Computed values

Within PBE0-D3(BJ)//ωB97X-D3(BJ), the gas-phase dissociation Ru(Me-amd)2(CO)2 → Ru(Me-amd)(CO)2 + Me-amd (Me-amd: N,N'-dimethylacetamidinato) (remark: not checked against measurements) is found to have a BDE at 0 K of 2.96 eV.
The reaction Mo(CO)6 → Mo(CO)5* + CO at a full inhibitor layer of trimethoxy(propyl)silane (bound by Si(nPr)(OMe)3 + H* → SiC5H13O2* + CH4O; 2.8 per nm²) on a-SiO₂ slab with 4.1 surface OH per nm² (1.45 nm² cell, gas at 10 Pa) was studied in transition-state theory on ωB97M-V//r²SCAN+rVV10 (remark: not checked against measurements; from a constrained structure, not a true saddle; one patch of a glass that a learned potential made; the final products' energy is unknown; the slab has a lower form; with estimated vibrations), where its log10 of the net rate per site in s⁻¹ at 150 °C, for this reaction in the absence of competing ones equals -38.6, its log10 of the net rate per site in s⁻¹ at 250 °C, for this reaction in the absence of competing ones equals -31.3 and its log10 of the net rate per site in s⁻¹ at 350 °C, for this reaction in the absence of competing ones equals -26.3.
Within transition-state theory on HSE06-D3(BJ)//r²SCAN+rVV10, the reaction [C6H6N]* + MoO2Cl2 → Cl* + [C6H6N]MoO2Cl at a full inhibitor layer of aniline (bound by aniline + OH* → C6H6N* + H2O; 4.5 per nm²) on a-Al₂O₃ slab with 7.2 surface OH per nm² (1.11 nm² cell, gas at 10 Pa) (remark: not checked against measurements; from a constrained structure, not a true saddle; one patch of a glass that a learned potential made; the constraint may raise the top; the slab has a lower form; with estimated vibrations) is found to have an activation energy for reaction out of the adsorbed state from the Arrhenius equation at 400 °C of 1.45 eV, a lg(k/s⁻¹) for the reaction starting from the adsorbed state, 400 °C of 1.5 and a log10 of the reaction probability per impingement at T = 400 °C of -13.2.
Within r²SCAN molecular dynamics, the recoil ejection of SiF from the surface of initially clean asymmetric-dimer Si(100)-p(2×2) with F added to a coverage of 6.8 × 10¹⁴ atoms/cm² (kick along the outward normal to the group SiF as a whole, which has 3 Si-Si bonds to the surface and whose Si lies 1.51 Å below the highest atom, 1.18 nm² cell at 0 K, one trajectory after a recoil of 8.498 eV) is found to have a force on the SiF group directed back towards the surface at 9 fs of 3.49 eV/Å, a force on the SiF group directed back towards the surface at 18.84 fs of 4.63 eV/Å, a force on the SiF group directed back towards the surface at 30.67 fs of 2.26 eV/Å, a force on the SiF group directed back towards the surface at 45.37 fs of 1.17 eV/Å, a force on the SiF group directed back towards the surface at 61.06 fs of 1.08 eV/Å and a force on the SiF group directed back towards the surface at 80.8 fs of 0.95 eV/Å.
Within r²SCAN on r²SCAN+rVV10 geometries, one N2 molecule in hydrogenated amorphous silicon carbide (SiC:H) with 42% H (modelled as Si40C44H60) (at one cell's lowest site, centred 2.46 Å from the nearest atom of the undisturbed glass, closest contact N to H 2.40 Å) (remark: not checked against measurements; the glass is a bond-switching model) is found to have an incorporation energy relative to the isolated gas species (negative if bound) of 0.07 eV.
Tc on Ga's site in beta-Ga2O3 [C2/m] (in its lowest form at each charge) was studied in HSE06 (remark: the supercell may bias an open shell's anisotropy; not checked against measurements), where its dE_f/dε for biaxial strain in the (001) plane, tension positive, q = 0 equals -92 meV/% and its strain coefficient of the formation energy for uniaxial stress along [100], tension positive, charge state q = 0 equals -9 meV/%.
Within r2SCAN, an O atom (bonded to 1 In, 1 Ga and 1 Zn; 3.63 Å from the defect) at interstitial H (charge +1; as a hydroxyl; nearest metals Ga at 2.6 Å, Zn at 2.6 Å, Ga at 2.6 Å, Ga at 2.9 Å and Ga at 3.3 Å) in amorphous In-Ga-Zn-O (In:Ga:Zn = 2:3:1) (remark: not checked against measurements; a learned potential made the glass; without the cell's charged background, about 0.2 eV higher per unit of positive charge; with the core hole its sign may differ) is found to have an initial-state contribution to the O 1s binding energy shift from the average over O atoms in the defect-free film of -0.11 eV and an initial-state oxygen 1s core-electron binding energy minus that of the same atom without the defect of 0.05 eV.
Within LC-ωPBE-D3(BJ)/SMD//B3LYP-D4, acid-assisted Si–F hydrolysis of Si(OH)₃-F in water (acid: H₃O⁺) (3 further explicit waters, etchant at 1 mol/L, associative path) (remark: this method missed its lab check; probably too high, as the hydronium must stay beside the bond) is found to have a ΔGRC relative to isolated reactants (T = 25 °C) of 31.1 kJ mol⁻¹, a first transition-state free energy referenced to the reactants at infinite separation (silicon–oxygen bond formation, 25 °C) of 67.4 kJ mol⁻¹, a ΔG of the adduct intermediate with respect to the separate reactants at 25 °C of 63.7 kJ mol⁻¹, a Gibbs free energy of TS2 (Si–F bond cleavage with 2 H transfers) relative to the separated reactants at 25 °C of 98.3 kJ mol⁻¹ and a ΔG of the product complex vs. separated reactants (25 °C) of 60.6 kJ mol⁻¹.
Oxygen trapped by the ruthenium vacancy in cubic ruthenium monosilicide [Pm3̄m] (O next to 2 Si and 1 Ru, including the vacancy's formation, O taken from O2 gas, removed Ru referred to the pure element) was studied in r²SCAN+rVV10 on rescaled r²SCAN geometries (remark: not checked against measurements), where its solution energy without ZPE correction equals 1.15 eV and its zero-point-corrected dissolution energy (zero-point term from r²SCAN) equals 1.18 eV.
Within HSE06 on r²SCAN+rVV10 geometries, the polar Pca2₁ phase of ZrO₂ with 3.12 cat.% Ba and compensating vacancies on 1.56% of O sites (stress-free, one quasi-random Zr31BaO63 cell, uniform polarization reversal with oxygen crossing the cation planes, through Pbcm) (remark: not checked against measurements) is found to have a polarisation switching barrier of 156.0 meV per formula unit.
Within HSE06, a near-interface N dangling bond back-bonded to three Ga atoms in Al₂SiO₅/GaN(0001) (1.1 Å into the GaN from interface 2, the N face, (000-1), of GaN against Al2SiO5, total charge 0, reaction: N• + H2 → N-H + H) (remark: one path at one site in one model; the start was held apart, and is no minimum; the released atom ends up bonded, not free; not checked against measurements) is found to have a ΔE = E_final − E_initial of -0.97 eV.
orthorhombic copper disulphide [Pnnm] was studied in r2SCAN (remark: not checked against measurements), where its SF, summed over both spins equals 25.0 Å⁻², its average Fermi velocity equals 6.18 ×10⁵ m/s and its Fermi-level DOS per atom equals 0.421 states/(eV atom).
Within DD-r²SCAN, the vacancy-vacancy pair (V(C)–V(C)) in 3C-carborundum (in its lowest form at each charge) (remark: not checked against measurements) is found to have a relaxation volume at charge +1, Fermi level at the top of the valence band of -2.8 Å3, a relaxation volume ΔV_rel of the +1 charge state, Fermi energy at the conduction band edge of -3.1 Å3, a lowest (most negative or least positive) strain derivative of the formation energy among defect orientations, (001) biaxial tension, charge state +1, Fermi level at the valence band maximum of 27 meV/%, a largest (most positive) strain derivative of the formation energy among defect orientations, (001) biaxial tension, charge state +1, Fermi level at the valence band maximum of 70 meV/%, a strain derivative of the defect formation energy for uniaxial stress along [110] (tensile strain positive), charge state +1, EF at the VBM, minimum over defect orientations of -99 meV/% and a formation energy change per unit tensile strain under [110] uniaxial stress, highest value over orientations, q = +1, EF at the valence band maximum of 173 meV/%.
the gas-phase electron-impact dissociative ionization e + NCO → CO⁺ + N + 2e (parent molecule: the neutral radical of the isocyanato ligand) was studied in PBE0-D3(BJ)//ωB97X-D3(BJ) (remark: not checked against measurements), where its thermochemical threshold at 0 K equals 16.84 eV.
the reaction Al(N(CH3)2)(EtCp)* → Al(N(CH3)2)* + (EtCp)* on Al/Ni-terminated NiAl(110) was studied in r²SCAN+rVV10//rev-vdW-DF2 (remark: this method puts whole depositions too far uphill), where its reaction energy for separately adsorbed reactants and products equals 0.54 eV.
the ionization of the monoanion [YF₄(H₂O)₃]⁻ to the dianion [YF₄(OH)(H₂O)₂]²⁻ and H⁺ in aqueous media was studied in DLPNO-CCSD(T)/CBS//B3LYP-D4 plus ωB97M-V/SMD solvation with no outer waters and a literature proton hydration energy (remark: the same calculation in ωB97M-V/SMD missed its lab check; the method's mean absolute error on like measurements is 4.4 log units), where its pKa (25 °C) equals 17.0.
Re substituting for In in cubic indium sesquioxide (in its lowest form at each charge) was studied in HSE06 (remark: the supercell may bias an open shell's anisotropy; not checked against measurements), where its formation energy change ΔE_form at the VBM for defect charge +2 and a -1.5% hydrostatic change in cell volume equals -48 meV, its formation energy change ΔE_form at the VBM for defect charge +2 and a +1.5% hydrostatic change in cell volume equals 45 meV, its change in defect formation energy at -2% biaxial strain in the (001) plane, most favorable orientation, charge state +2, Fermi level at the VBM equals -11 meV, its change in defect formation energy at +2% biaxial strain in the (001) plane, most favorable orientation, charge state +2, Fermi level at the VBM equals 99 meV, its formation energy at -1% strain under [110] uniaxial stress relative to the unstrained crystal, charge state +2, energetically most favourable orientation, Fermi level at the valence band maximum equals -3 meV and its formation energy at +1% strain under [110] uniaxial stress relative to the unstrained crystal, charge state +2, energetically most favourable orientation, Fermi level at the valence band maximum equals 11 meV.
Within optB88-vdW//rev-vdW-DF2, CH3CCH adsorbed on Al/Co-terminated CoAl(110) (remark: the same calculation in rev-vdW-DF2 missed its lab check) is found to have a binding energy to the surface (negative if bound) of -2.78 eV and a formation energy ΔEf with respect to gaseous CH₄ and H₂ of 1.99 eV.
pseudomorphic W/Au(100) was studied in RPBE (remark: the same calculation in r2SCAN+rVV10 missed its lab check on wetting; a stack has a lower form in a 2×2 cell), where its film growth energy per atom for ML 1 with unstrained bulk metal as the reference (negative sign = wetting) equals 2.45 eV, its differential formation energy per atom of monolayer 2 (reference: unstrained bulk metal) equals -0.13 eV, its Δγ for the first monolayer, bulk-metal reference equals 4.45 J/m^2, its Eb per atom at 1 ML vs. free atoms (positive = bound) equals 5.21 eV and its ΔE_bury per atom (first ML beneath one substrate layer) equals -1.38 eV.
Within r²SCAN + transition-state theory, one H substituting for O in amorphous In-Ga-Zn oxide (In:Ga:Zn = 3:1:1) (mean over sites) (remark: a learned potential made the glass; not checked against measurements; in r2SCAN it would probably ionise first at some sites) is found to have a log10 hopping rate [s⁻¹], metal-bound H to OH, lowest-Ea hop, charge state +1, 100 °C of 0.1, a log10 hopping rate [s⁻¹], metal-bound H to OH, lowest-Ea hop, charge state +1, 250 °C of 3.9 and a log10 hopping rate [s⁻¹], metal-bound H to OH, lowest-Ea hop, charge state +1, 400 °C of 6.0.
Within r²SCAN+rVV10, a free-standing brookite TiO₂(001) slab with 6 cation layers (indexed on a 9.2 × 5.4 × 5.1 Å cell, bare) (remark: this method missed its lab check) is found to have a percent change in the distance between cation planes 1 and 2 with respect to the bulk (counting inward from each surface and averaging the two) of 9.1 %, a percent change in the distance between cation planes 2 and 3 with respect to the bulk (counting inward from each surface and averaging the two) of -0.5 % and a percent change in the distance between cation planes 3 and 4 with respect to the bulk (counting inward from each surface and averaging the two) of -0.2 %.
Co substituting for Ge in zinc-blende Ge₀.₅Si₀.₅ was studied in HSE06 (remark: a charge may not be stable; this method missed its lab check), where its lowest thermodynamically stable charge state equals -2 e.
Within r²SCAN+rVV10//rev-vdW-DF2, MoF on C-precovered Mo(110) (8.9 C/nm²) (1.12 nm² cell) (remark: the same calculation in rev-vdW-DF2 missed its lab check on clean surfaces; the surface itself rearranges; the layer rearranges into a higher form than its reference, and a lower one may exist; the layer has a lower arrangement that the search missed; may include a further rebuilding of the surface) is found to have a formation energy with Mo(s), HF(g) and H₂(g) as reference states of -1.89 eV and a change in adsorbate binding energy from the clean surface (positive = weakened, negative = strengthened) of -1.48 eV.
Within transition-state theory on r²SCAN+rVV10, the reaction N-H* + Ru(EtCp)(dmpd) → N-Ru(EtCp)* + Hdmpd (Ru(EtCp)(dmpd) = (2,4-dimethylpentadienyl)(ethylcyclopentadienyl)ruthenium) at a full inhibitor layer of acetylacetone (enol) (bound by Hacac + NH2* → C5H7O2* + NH3; 3.4 per nm²), less one molecule per cell, on non-crystalline Si₃N₄ with 4.3 surface NH₂ and 4.3 surface NH per square nanometer (1.16 nm² cell, gas at 10 Pa) (remark: not checked against measurements; a higher saddle may lie on the way; crowded by its periodic images; from a constrained structure, not a true saddle; its edge-sharing tetrahedra may be unusually reactive; one patch of a glass that a learned potential made; the constraint may raise the top; the slab has a lower form; with estimated vibrations) is found to have an activation energy for reaction out of the adsorbed state from the Arrhenius equation at 250 °C of 2.93 eV, a log10 of the frequency factor for reaction of the adsorbed molecule in s⁻¹ at 250 °C of 14.3 and a lg(k/s⁻¹) for the reaction starting from the adsorbed state, 250 °C of -14.0.
An O atom (bonded to 3 In; 3.09 Å from the defect) at interstitial H (charge -1; as a hydroxyl; nearest metals Zn at 2.5 Å, In at 2.6 Å, In at 2.6 Å, Zn at 2.9 Å and Ga at 3.0 Å) in amorphous In-Ga-Zn-O (In:Ga:Zn = 2:2:1) was studied in r2SCAN (remark: such values missed their lab check; a learned potential made the glass; metals trap two of the electrons, and in HSE06 such forms are almost never as stable as charge +1; includes a lasting rearrangement of the glass), where its ¹⁷O quadrupolar coupling constant C_Q equals 4.95 MHz and its quadrupole asymmetry parameter η equals 0.69.
the reaction Ta(CH3NCH2)(N(CH3)2)* → Ta(N(CH3)2)* + CH3NCH2* on Si-terminated TaSi2(10-12) was studied in r²SCAN+rVV10//rev-vdW-DF2 (remark: the same calculation in rev-vdW-DF2 missed its lab check; the saddle has no imaginary mode on a rigid slab; the barrier may be too low, as DFT didn't follow the whole path), where its reaction barrier measured from the adsorbed reactant equals 1.35 eV.
antipolar orthorhombic (Pbca) HfO2 with Sm on 18.8% of the cation sites and compensating vacancies on 4.69% of the O sites (stress-free, one quasi-random Hf26Sm6O61 cell) was studied in r2SCAN (remark: not checked against measurements; the polar phase is strongly distorted; a more distorted form of the stress-free antipolar phase is lower), where its ΔE relative to the polar Pca2_1 phase equals 5.1 meV per formula unit.
Within PBEsol, Rh_6 cluster supported on a MoSe₂ monolayer (unreacted with the surface) (remark: the same calculation in r2SCAN+rVV10 missed its lab check; the flat form isn't level) is found to have an energy of the heaped or upright form less the flat-lying form of -0.81 eV.
Within PBE0-D3(BJ)//ωB97X-D3(BJ), the gas-phase protolysis CuI + N2H4 → Cu(NH2NH) + HI (remark: the same calculation in ωB97M-V missed its lab check on transition metals' reaction enthalpies) is found to have an enthalpy change of the reaction at 298 K of 184.4 kJ mol⁻¹.
An O atom (bonded to 1 In and 2 Ga; to 2 In and 2 Ga without the defect; 2.98 Å from the defect) at interstitial H (charge -1; as H on metal; nearest metals Ga at 1.5 Å, Ga at 2.6 Å, Ga at 2.9 Å, In at 2.9 Å and In at 3.3 Å) in amorphous In-Ga oxide (In:Ga = 2:1) was studied in r2SCAN (remark: not checked against measurements; a learned potential made the glass; usually not the lowest form at this charge; includes a lasting rearrangement of the glass; without the cell's charged background, about 0.2 eV higher per unit of positive charge; with the core hole its sign may differ), where its initial-state contribution to the O 1s binding energy shift from the average over O atoms in the defect-free film equals -0.17 eV and its initial-state oxygen 1s core-electron binding energy minus that of the same atom without the defect equals -0.20 eV.
Within r²SCAN + T-matrix and Boltzmann transport, Cu substituting for B in cubic boron monoarsenide (charge -2, no free-carrier scattering, 1e20 defects/cm³) (remark: this method missed its lab check on dopants that give free carriers) is found to have a ⟨τph-def⁻¹⟩ at 1.5 THz (IFC perturbation only) of 0.19 ns⁻¹, a ⟨τph-def⁻¹⟩ at 2 THz (IFC perturbation only) of 0.63 ns⁻¹, a ⟨τph-def⁻¹⟩ at 3 THz (IFC perturbation only) of 4.8 ns⁻¹, a ⟨τph-def⁻¹⟩ at 4 THz (IFC perturbation only) of 54 ns⁻¹, a ⟨τph-def⁻¹⟩ at 6 THz (IFC perturbation only) of 56 ns⁻¹ and a ⟨τph-def⁻¹⟩ at 8 THz (IFC perturbation only) of 28 ns⁻¹.
Within PBEsol on r²SCAN+rVV10 geometries, perovskite SrSnO3 ((110) film at +2% biaxial strain, space group Pnma, pseudocubic axes a ≤ b) (remark: not checked against measurements) is found to have a mean Sr Born charge Z* parallel to a of 2.53 e, an average Sr Born charge Z* parallel to b of 2.53 e, a mean Z*cc(Sr) of 2.53 e, a mean Sn Born charge Z* parallel to a of 4.29 e, an average Sn Born charge Z* parallel to b of 4.29 e and a mean Z*cc(Sn) of 4.36 e.